DFT (PBE) predicts that AlIn3Sb2Bi2 (Fmm2) (+2% uniaxial strain along [010]) has a longest distance from Al to its first shell of neighbours of 2.949 Å and a mean transverse strain of -0.899 %.

DFT (PBEsol) gives Cd5SeTe4 (I4/mmm) a formation energy of -0.29 eV per atom.

MS2 predicts that cubic PbGe (F-43m) has a density of states within about 0.2 eV of the Fermi level of 0.150 states/eV per atom.

DFT (PBE) gives orthorhombic Ba2Ca3Co2Sb6 (Pbam) a volume of 31.2 Å³ per atom.

DFT (PBEsol) predicts that Fe7Co4Mn3 (P4/mmm) has a density of states within about 0.4 eV of the Fermi level of 1.052 states/eV per atom, a spin polarisation near the Fermi level of 4.74 % and a largest spin moment on one atom of 2.771 μB.

r2SCAN+rVV10 gives orthorhombic SnGe2N4 (Imma) (+1% (001) biaxial strain) a hole mass (harmonic mean over directions) of 0.705 m_e, an energy relative to the unstrained cell of 2.601 meV/atom and a mean in-plane stress, positive in tension of 3.724 GPa.

revTPSS predicts that hexagonal ZrCoP (P-62m) (remark: doubtful: it includes the strain energy of another functional's geometry) has a formation energy of -1.13 eV per atom.

SevenNet-l3i5 (machine-learned potential) predicts that tetragonal Ag3Al (I4/mmm) has a formation energy of -0.07 eV per atom.

MACE-MPA-0 (machine-learned potential) gives monoclinic Ni3Cu3Sn2 (Pm) a volume of 13.6 Å³ per atom.

GFN1-xTB (tight binding) gives rhombohedral Ge3Si2 (R-3m) (-1.2% (0001) biaxial strain) an energy relative to the unstrained cell of 3.401 meV/atom and a mean in-plane stress, positive in tension of -1.981 GPa.

rev-vdW-DF2 predicts that MnGeO2 (C2/m) has a density of states within about 0.2 eV of the Fermi level of 0.234 states/eV per atom, a spin polarisation near the Fermi level of -16.62 % and a largest spin moment on one atom of 4.131 μB.

DFT (PBE) predicts that hexagonal Zn3Ag3AsP2 (P-6) (remark: doubtful: it includes the strain energy of another functional's geometry) has a formation energy of 0.17 eV per atom.

AM05 predicts that Mo has a density of states within about 0.2 eV of the Fermi level of 0.606 states/eV per atom and a mean Fermi velocity of 8.108 10⁵ m/s.

DFT (PBE) predicts that MgAg2Cd (Fm-3m) has a density of states within about 0.2 eV of the Fermi level of 0.261 states/eV per atom and a mean Fermi velocity of 13.78 10⁵ m/s.

DFT (PBEsol) gives orthorhombic BaCaSi4 (C2221) (+2.25% (010) biaxial strain) a longest distance from Ba to its first shell of neighbours of 4.067 Å and a strain normal to the (010) plane of -1.139 %.

DFT (PBE) predicts that orthorhombic TiSnAs2Te2 (Imm2) (remark: doubtful) has a lattice constant c of 13.91 Å.